{"formula": "CdInLiSe3", "sg": "#1", "xc": "PBEsol", "compression modulus [GPa]": 37}
{"formula": "Pt7Ti", "sg": "#139", "xc": "MEAM (force field)", "compression modulus [GPa]": 271}
{"formula": "As7P", "sg": "#1", "xc": "vdW-DF2", "compression modulus [GPa]": 23}
{"formula": "Ga4BNP4", "sg": "Cm", "xc": "PET-MAD-S 1.6 (machine-learned potential)", "compression modulus [GPa]": 105}
{"formula": "BiIMgSr", "sg": "#166", "xc": "rVV10", "compression modulus [GPa]": 23}
{"formula": "Ag2Al2Co", "sg": "#160", "xc": "PBEsol", "compression modulus [GPa]": 123}
{"formula": "As4BaCd2Cs4Sr", "sg": "#121", "xc": "PET-OMAD-S+D3(BJ) (machine-learned potential)", "compression modulus [GPa]": 26}
{"formula": "PdAu3In", "sg": "Cmcm", "xc": "PBEsol", "compression modulus [GPa]": 157}
{"formula": "Ag3In3Mg", "sg": "#148", "xc": "PBEsol", "compression modulus [GPa]": 65}
{"formula": "ZrCoZn", "sg": "P-62m", "xc": "PBEsol", "compression modulus [GPa]": 153}
{"formula": "La2MgY", "sg": "#99", "xc": "PBEsol", "compression modulus [GPa]": 33}
{"formula": "Cd3Pd6Pt2Zn", "sg": "#107", "xc": "PBEsol", "compression modulus [GPa]": 173}